Simulation summary

Crystal; Case; Functional; Remark; Result
bare W(110); "HfCl4 adsorbed on a full inhibitor layer of 1,3-dimethylimidazol-2-ylidene (bound by IMe → C5H7N2* + ½ H2; 3.4 per nm²), 1.48 nm² cell"; transition-state theory on r2SCAN+rVV10; "not checked against measurements; with estimated vibrations"; log10 of the prefactor of molecular desorption in s⁻¹ (250 °C) 18.3
clean Cu(111) vs. SiOCH modelled as methylated a-SiO2 with 2.8 Si-CH3/nm² and 1.4 OH/nm²; initial uptake of Si(NCO)4 with no inhibitor, gas-phase precursor at a pressure of 10 Pa; transition-state theory on rev-vdW-DF2//r2SCAN+rVV10 (no better than guessing on published processes); "this method missed its lab check on sticking probabilities; first steps on ideal surfaces, not a film's selectivity; one patch of a glass that a learned potential made; the limits are for a further step that takes 1 s or no time; the slab may have a lower form; this approach missed its lab check on selectivity; uptake on Cu(111) may be too high"; "lower limit of log10 of the uptake rate on Cu(111) over that on SiOCH (250 °C) -2.0; lower limit of log10 of the uptake rate on Cu(111) over that on SiOCH (350 °C) -3.5; upper limit of log10 of the uptake rate on Cu(111) over that on SiOCH (250 °C) 0.3; upper limit of log10 of the uptake rate on Cu(111) over that on SiOCH (350 °C) 0.4"
dried amorphous SiO2 with 1.4 × 10¹⁴ free OH/cm² and strained, exposed surface Si; "reaction O-H* + HfCl4 → O-HfCl3* + HCl at a full inhibitor layer of (dimethylamino)trimethylsilane (bound by SiMe3(NMe2) → SiC3H9* + C2H6N*; 0.7 per nm²), 1.45 nm² periodic slab model"; HSE06-D3(BJ)//r2SCAN+rVV10; "not checked against measurements; one patch of a glass that a learned potential made; the slab has a lower form"; "transition-state energy (relative to the separated reactants) -0.39 eV; activation barrier (from the adsorbed state) 0.68 eV; shift of the transition-state energy by the inhibitor (inhibited less uninhibited surface, each at its best site) 0.03 eV; reaction energy (from the separated reactants to the adsorbed products) -0.78 eV; reaction energy (from the separated reactants to the separated products) -0.53 eV"
amorphous HfO2 with 6.7 OH per nm²; "reaction O-H* + Hf(NMe2)4 → O-Hf(NMe2)3* + HNMe2 (Hf(NMe2)4 = tetrakis(dimethylamido)hafnium) at a full inhibitor layer of octylphosphonic acid (bound by OctPO3H2 + OH* → PC8H17O3* + H* + H2O; 5.0 per nm²), less one molecule per cell,, 1.19 nm² cell, gas at 10 Pa"; transition-state theory on optB88-vdW//r2SCAN+rVV10; "not checked against measurements; from a constrained structure, not a true saddle; one patch of a glass that a learned potential made; the reference layer relaxed to a lower form; with estimated vibrations"; log10 of the rate constant of the reaction from the adsorbed state in s⁻¹ (250 °C) -45.4
a-Si3N4 with 4.3 NH2/nm² and 4.3 NH/nm²; reaction Si(NCO)4 → SiC4N4O4* (in which the surface's Si-N bond parts), 1.16 nm² periodic slab model; r2SCAN+rVV10; "this method missed its lab check on barriers; its edge-sharing tetrahedra may be unusually reactive; one patch of a glass that a learned potential made; the adsorbed and transition states count from slightly different forms of the surface; the reference surface relaxed to a lower form; the slab has a lower form; the surface rearranged as it relaxed"; activation barrier (from the adsorbed state) 0.85 eV
TiN (100), bare; "RuO4 adsorbed on a full inhibitor layer of diethyl sulfide (bound by Et2S → C2H5S* + C2H5*; 2.2 per nm²), 1.78 nm² periodic slab model"; r2SCAN+rVV10; "not checked against measurements; its electronic state is in doubt"; molecular adsorption energy (negative if bound) -5.56 eV
wurtzite CoO(0001) with 5.7 bridging OH per nm² (a model of cobalt's native oxide), carrying the product of Ru(dmbd)(CO)3 → Ru(dmbd)(CO)2* + CO; reaction Ru(dmbd)(CO)2* + H2 → Ru(dmbd)(CO)2(H2) (which leaves the surface), supercell area 1.40 nm², p_gas = 10 Pa; transition-state theory on r2SCAN+rVV10; "not checked against measurements; other bonds change too"; "log10 of the reverse rate constant in s⁻¹ (250 °C) 5.0; Arrhenius activation energy of desorption of the gaseous product (250 °C) 1.32 eV; log10 of the prefactor of desorption of the gaseous product in s⁻¹ (250 °C) 18.1; log10 of the rate constant of desorption of the gaseous product in s⁻¹ (250 °C) 5.4"
clean Cu(111); "HfCl4 adsorbed on a full inhibitor layer of butanoic acid (bound by nPrCOOH → C4H7O2* + ½ H2; 6.1 per nm²), less one molecule per cell,, supercell area 1.48 nm², p_gas = 10 Pa"; transition-state theory on r2SCAN+rVV10; "not checked against measurements; it binds more strongly between the inhibitors; rates may be too high at low temperature; with estimated vibrations"; log10 of the equilibrium fractional coverage by the intact molecule, ignoring reactions (250 °C) -10.1
amorphous Al2O3 with 7.2 OH per nm²; "reaction WOCl4 → WOCl3* + Cl* at a full inhibitor layer of aniline (bound by aniline + OH* → C6H6N* + H2O; 4.5 per nm²), 1.11 nm² cell"; rev-vdW-DF2//r2SCAN+rVV10; "not checked against measurements; from a constrained structure, not a true saddle; one patch of a glass that a learned potential made; the slab has a lower form"; "transition-state energy (relative to the separated reactants) 3.98 eV; activation barrier (from the adsorbed state) 4.46 eV; shift of the transition-state energy by the inhibitor (inhibited less uninhibited surface, each at its best site) 4.84 eV"
N-MoOF3* on AlN(0001) (surface Al terminated by 75% NH2 and 25% NH3), formed by reaction of MoOF4 with N-H* and elimination of HF; reaction MoOF3* + H2 → MoHF3(OH)*, 1.00 nm² periodic slab model; rev-vdW-DF2//r2SCAN+rVV10; "not checked against measurements; the polar slab has an unscreened field; the precursor's own reaction is doubtful; the reference surface relaxed to a lower form"; "transition-state energy (relative to the separated reactants) 1.73 eV; reaction energy (from the separated reactants to the adsorbed products) 0.89 eV"
clean Pt(111); "reaction [C4H10O3P]* + Ru(tmm)(CO)3 → [C4H10O3P]Ru(tmm)(CO)2* + CO (Ru(tmm)(CO)3 = tricarbonyl(trimethylenemethane)ruthenium) at a full inhibitor layer of butylphosphonic acid (bound by BuPO3H2 → PC4H10O3* + ½ H2; 4.8 per nm²), 1.67 nm² periodic slab model"; optB88-vdW//r2SCAN+rVV10; not checked against measurements; "reaction energy (from the separated reactants to the adsorbed products) 0.95 eV; reaction energy (from the separated reactants to the separated products) 0.97 eV"
a-MoO3 surface (4.1 OH nm⁻²) representing the native oxide of molybdenum; "H2 adsorbed on a full inhibitor layer of acetic acid (bound by AcOH + OH* → C2H3O2* + H2O; 4.1 per nm²), supercell area 1.46 nm², p_gas = 10 Pa"; transition-state theory on HSE06-D3(BJ)//r2SCAN+rVV10; "r2SCAN+rVV10 missed its lab check on layers' densities and losses; one patch of a glass that a learned potential made; the reference surface relaxed to a lower form"; log10 of the equilibrium fractional coverage by the intact molecule, ignoring reactions (250 °C) -7.6
Ge(100) (2×1) reconstructed surface with every dimer atom capped by one H; SiCl4 adsorbed, 1.28 nm² periodic slab model; r2SCAN+rVV10; -; shortest distance from the molecule's Si to the surface's H 3.06 Å
Si(100)-(2×1), with one NH2 and one H on each dimer, and every NH2 on the same side of the row; reaction MoCl5 → MoCl5* (in which the surface's Si-Si bond parts), 1.18 nm² cell, gas at 10 Pa; transition-state theory on optB88-vdW//r2SCAN+rVV10; "r2SCAN+rVV10 missed its lab check on sticking probabilities; includes a rearrangement of the surface; other bonds change too; the adsorbed molecule has a nearly broken bond; the product can fall back, so it assumes a further step that takes 1 s; with estimated vibrations"; "log10 of the net rate per site in s⁻¹, ignoring competing reactions (150 °C) -7.4; log10 of the net rate per site in s⁻¹, ignoring competing reactions (250 °C) -6.2; log10 of the net rate per site in s⁻¹, ignoring competing reactions (350 °C) -5.8; log10 of the net rate per site in s⁻¹, ignoring competing reactions (450 °C) -6.9"
a-Ta2O5 with an OH site density of 4.7 sites/nm²; "reaction [C4H10O3P]* + Ru(tmm)(CO)3 → [C4H10O3P]Ru(tmm)(CO)2* + CO (Ru(tmm)(CO)3 = tricarbonyl(trimethylenemethane)ruthenium) at a full inhibitor layer of butylphosphonic acid (bound by BuPO3H2 + OH* → PC4H10O3* + H2O; 4.7 per nm²), less one molecule per cell,, 1.27 nm² periodic slab model"; r2SCAN+rVV10; "an unconfirmed saddle; one patch of a glass that a learned potential made; the reference layer relaxed to a lower form; the slab has a lower form"; "Bader charge of the reacting O atom at the transition state -1.53 e; Bader charge of the reacting Ru atom at the transition state 0.91 e; Bader charge of the reacting C atom at the transition state 1.11 e"
non-crystalline RuO2 skin on Ru(0001) carrying 3.8 OH groups per nm² (native oxide of ruthenium, modelled); "reaction C3H9OSi* + H* → C3H10OSi at a full inhibitor layer of (dimethylamino)trimethylsilane (bound by SiMe3(NMe2) + H* → SiC3H9* + C2H7N; 2.5 per nm²), 1.57 nm² periodic slab model"; transition-state theory on rev-vdW-DF2//r2SCAN+rVV10; "r2SCAN+rVV10 missed its lab check on layers' densities and losses; its electronic state is in doubt; one patch of a glass that a learned potential made; the loss may only thin the layer"; "log10 of the net rate per site in s⁻¹, ignoring competing reactions (150 °C) 1.5; log10 of the net rate per site in s⁻¹, ignoring competing reactions (250 °C) 4.9; log10 of the net rate per site in s⁻¹, ignoring competing reactions (350 °C) 7.2; log10 of the net rate per site in s⁻¹, ignoring competing reactions (450 °C) 8.8"